First-principles data

TiAl (P4/mmm), free-standing 0.92 nm thick (111) film, indices of the four-atom cell, 4 atomic layers by RPBE on rescaled r2SCAN geometries (remark: functionals differ widely on its moments) => largest atomic moment, m_max 0.97 μB, algebraically smallest magnetic moment on any atom (largest moment defined as positive) -0.01 μB, net magnetic moment per 8-atom cell (sum of atomic moments) 2.36 μB